Calculated properties

DFT (PBE) predicts that In2SrAs2 (P63/mmc) has a net magnetic moment μ of 0.00 μB/atom.